{"compound": "iodine", "space_group": "No. 13", "system": "biaxial ε∥ = +2%, (001) plane", "method": "rVV10", "longest distance from I to its first shell of neighbours [Å]": 3.003, "strain normal to the (001) plane [%]": -2.374}
{"compound": "MoOBr2I2", "space_group": "No. 12", "system": "biaxial ε∥ = +1.5%, (001) plane", "method": "r²SCAN+rVV10", "longest distance from I to its first shell of neighbours [Å]": 2.710, "strain normal to the (001) plane [%]": -0.625}
{"compound": "iodine trichloride", "space_group": "No. 2", "system": "P = 6 GPa", "method": "HSE06+D3", "longest distance from I to its first shell of neighbours [Å]": 2.337, "change in volume [%]": -28.55}
{"compound": "LuBrI2", "space_group": "No. 11", "system": "biaxial ε∥ = -0.75%, (010) plane", "method": "r²SCAN+D3(BJ)", "longest distance from I to its first shell of neighbours [Å]": 3.026, "strain normal to the (010) plane [%]": 0.159}
{"compound": "CaClI", "space_group": "No. 12", "system": "P = 1.5 GPa", "method": "HSE06+D3", "longest distance from I to its first shell of neighbours [Å]": 3.110, "change in volume [%]": -9.516}
{"compound": "Pt2IBr3", "space_group": "No. 1", "system": "biaxial ε∥ = -3%, (001) plane", "method": "r2SCAN", "longest distance from I to its first shell of neighbours [Å]": 2.617, "strain normal to the (001) plane [%]": 3.700}
{"compound": "LaIBr2", "space_group": "No. 36", "system": "-1% [100] uniaxial strain", "method": "r²SCAN+D3(BJ)", "longest distance from I to its first shell of neighbours [Å]": 3.390, "mean transverse strain [%]": 0.323}
{"compound": "CoTeI", "space_group": "No. 59", "system": "+0.8% [100] uniaxial strain", "method": "r²SCAN+rVV10", "longest distance from I to its first shell of neighbours [Å]": 2.596, "mean transverse strain [%]": -0.254}
{"compound": "SrCaI4", "space_group": "P2/m", "system": "+1% biaxial strain in the (100) plane", "method": "HSE06+D3", "longest distance from I to its first shell of neighbours [Å]": 3.292, "strain normal to the (100) plane [%]": -0.900}
{"compound": "Si3GeTe4I4", "space_group": "No. 1", "system": "biaxial ε∥ = -0.75%, (010) plane", "method": "r²SCAN+D3(BJ)", "longest distance from I to its first shell of neighbours [Å]": 2.527, "strain normal to the (010) plane [%]": 0.281}
{"compound": "GaCl2I", "space_group": "C2/m", "system": "at 4.5 GPa", "method": "HSE06+D3", "longest distance from I to its first shell of neighbours [Å]": 2.443, "change in volume [%]": -27.61}
{"compound": "Bi2Se2IBr", "space_group": "Pm", "system": "+2.4% uniaxial strain along [001]", "method": "HSE06+D3", "longest distance from I to its first shell of neighbours [Å]": 3.352, "mean transverse strain [%]": -0.922}